DFT results

CuPt-ordered GaAlAs2 (R3m), temperature: 300, carriers: electrons, doping: 19; r2SCAN meta-GGA; effective POP energy: 40 meV; longitudinal modulus used as AMSET input: 136 GPa
Ag2Al2SeS3 (C2), temperature: 300, carriers: holes, doping: 19; r2SCAN meta-GGA; effective POP energy: 36 meV; longitudinal modulus used as AMSET input: 92 GPa